{"formula": "the reaction NH2* → NH* + H* on Ru(0001)", "xc": "r2SCAN+rVV10//rev-vdW-DF2", "remark": "the same calculation in rev-vdW-DF2 missed its lab check", "activation energy (E_a) relative to the adsorbed reactant state [eV]": 0.69}
{"formula": "the reaction CH2C(O)CHCC* → CCCHCO* + CH2* on Si-terminated CoSi2(111)", "xc": "r2SCAN+rVV10//rev-vdW-DF2", "remark": "the same calculation in rev-vdW-DF2 missed its lab check", "activation energy (E_a) relative to the adsorbed reactant state [eV]": 1.34}
{"formula": "loss of one H atom from adsorbed CH3CH2CHC to the surface, forming CH3CHCHC* and H*, on Si-terminated TiSi2 (C54) (111)", "xc": "optB88-vdW//rev-vdW-DF2", "remark": "the same calculation in rev-vdW-DF2 missed its lab check", "activation energy (E_a) relative to the adsorbed reactant state [eV]": 1.10}
{"formula": "surface reaction CH3C(O)2CHC(C)O_ads → CH3C(O)2CC(C)O_ads + H_ads on single-crystal Mo(110)", "xc": "RPBE//rev-vdW-DF2", "activation energy (E_a) relative to the adsorbed reactant state [eV]": 1.40}
{"formula": "the reaction Ti(CH3)2Cp2* → Ti(CH2)(CH3)Cp2* + H* on Si-terminated TiSi(210) (axes b < c < a)", "xc": "rev-vdW-DF2", "remark": "this method missed its lab check; the barrier may be too low, as DFT didn't follow the whole path", "activation energy (E_a) relative to the adsorbed reactant state [eV]": 1.01, "transition-state energy referenced to the vapor-phase reactant [eV]": -0.06}
{"formula": "bond scission step Si(CH3)2(OC(CH3)(CHC(CH3)(O)))(ad) → Si(CH3)(OC(CH3)(CHC(CH3)(O)))(ad) + CH3(ad) at the (111) face of Ir", "xc": "optB88-vdW//rev-vdW-DF2", "remark": "the same calculation in rev-vdW-DF2 missed its lab check", "activation energy (E_a) relative to the adsorbed reactant state [eV]": 0.42}
{"formula": "SiHI2_ads → SiI2_ads + H_ads on silicon-terminated NbSi2(10-12)", "xc": "r2SCAN+rVV10//rev-vdW-DF2", "remark": "the same calculation in rev-vdW-DF2 missed its lab check", "activation energy (E_a) relative to the adsorbed reactant state [eV]": 0.19}
{"formula": "AlCl2* dissociation to AlCl* + Cl* on the (110) face of the γ phase of TiAl, Al-terminated", "xc": "RPBE//rev-vdW-DF2", "activation energy (E_a) relative to the adsorbed reactant state [eV]": 0.30}
{"formula": "Cl loss from adsorbed Mo(NH2)Cl to give Mo(NH2)* and Cl* on β-Mo2N(001) with Mo/N termination", "xc": "rev-vdW-DF2", "remark": "this method missed its lab check; the program warned about an electronic state", "activation energy (E_a) relative to the adsorbed reactant state [eV]": 0.73}
{"formula": "hydrogen loss from adsorbed CH3CH2CH3 (CH3CH2CH3* → CH3CHCH3* + H*) on the Mo/Si-terminated (110) slab of tetragonal MoSi2", "xc": "rev-vdW-DF2", "remark": "this method missed its lab check", "activation energy (E_a) relative to the adsorbed reactant state [eV]": 0.99, "transition-state energy referenced to the vapor-phase reactant [eV]": 0.50}
{"formula": "CH2C(CH)CCH* → CH2C(C)CCH* + H* step on ruthenium/silicon-terminated CsCl-type RuSi(110)", "xc": "r2SCAN+rVV10//rev-vdW-DF2", "remark": "the same calculation in rev-vdW-DF2 missed its lab check; the surface itself rearranges", "activation energy (E_a) relative to the adsorbed reactant state [eV]": 1.08}
{"formula": "reaction Ti(C2H5)CpCl2* → TiCpCl2* + C2H5* on Al-terminated Al3Ti(110)", "xc": "RPBE//rev-vdW-DF2", "remark": "a bond is so stretched that an adsorbate may be little more than its pieces; the barrier may be far too high, as the path may not begin at the reactant's lowest pose", "activation energy (E_a) relative to the adsorbed reactant state [eV]": 0.41}
{"formula": "AlH(CH3)I_ads → AlH(CH3)_ads + I_ads on aluminum-terminated Al3Ta(110)", "xc": "r2SCAN+rVV10//rev-vdW-DF2", "remark": "the same calculation in rev-vdW-DF2 missed its lab check", "activation energy (E_a) relative to the adsorbed reactant state [eV]": 0.39, "transition-state energy referenced to the vapor-phase reactant [eV]": -1.94}
{"formula": "the reaction Al(Me-amd)(CH3)2* → Al(CH3)2* + Me-amd* on Al/Rh-terminated RhAl(110)", "case": "Me-amd: N,N'-dimethylacetamidinate", "xc": "RPBE//rev-vdW-DF2", "remark": "only an estimate, as no saddle converged; the reactant is unbound in this method, so this means little", "activation energy (E_a) relative to the adsorbed reactant state [eV]": 0.22}
{"formula": "surface reaction SiOC(CF3)(CHC(CF3)(O))(ads) → hfac(ads) + Si(ads) on Rh(111)", "case": "hfac: hexafluoroacetylacetonate", "xc": "RPBE//rev-vdW-DF2", "activation energy (E_a) relative to the adsorbed reactant state [eV]": 0.78}
{"formula": "SiBr3I_ads → SiBr3_ads + I_ads on silicon-terminated Mo3Si(110)", "xc": "optB88-vdW//rev-vdW-DF2", "remark": "the same calculation in rev-vdW-DF2 missed its lab check; DFT didn't follow the whole path", "activation energy (E_a) relative to the adsorbed reactant state [eV]": 0.02, "transition-state energy referenced to the vapor-phase reactant [eV]": -0.93}
{"formula": "reaction Ru(acac)(CO)2* → Ru(CO)2* + acac* on Al-terminated RuAl(100)", "case": "acac: acetylacetonate", "xc": "RPBE//rev-vdW-DF2", "remark": "an earlier saddle may be higher", "activation energy (E_a) relative to the adsorbed reactant state [eV]": 0.02}
{"formula": "Al(N(CH3)2)F2* decomposition to Al(N(CH3)2)F* + F* over the Al/Ir-terminated (110) surface of IrAl", "xc": "r2SCAN+rVV10//rev-vdW-DF2", "remark": "the same calculation in rev-vdW-DF2 missed its lab check", "activation energy (E_a) relative to the adsorbed reactant state [eV]": 1.00, "transition-state energy referenced to the vapor-phase reactant [eV]": -1.90}
{"formula": "surface reaction CH2CHCH2O_ads → CH2CHCHO_ads + H_ads on single-crystal Cu(111)", "xc": "rev-vdW-DF2", "remark": "this method missed its lab check", "activation energy (E_a) relative to the adsorbed reactant state [eV]": 0.88}
{"formula": "scission of surface-bound CHCHCCHCHC into surface-bound CCHCHC and C2H2 on Co(0001)", "xc": "r2SCAN+rVV10//rev-vdW-DF2", "remark": "the same calculation in rev-vdW-DF2 missed its lab check; its magnetic state may differ from rev-vdW-DF2's", "activation energy (E_a) relative to the adsorbed reactant state [eV]": 0.93}
{"formula": "reaction Me-amd* → CH3NC(CH3)NCH2* + H* on Ni(111)", "case": "Me-amd: N,N'-dimethylacetamidinate", "xc": "rev-vdW-DF2", "remark": "this method missed its lab check", "activation energy (E_a) relative to the adsorbed reactant state [eV]": 0.55}
{"formula": "*C2H5 → *CH3 + *CH2 on the Si-terminated (110) facet of Mo5Si3", "xc": "RPBE//rev-vdW-DF2", "activation energy (E_a) relative to the adsorbed reactant state [eV]": 2.52}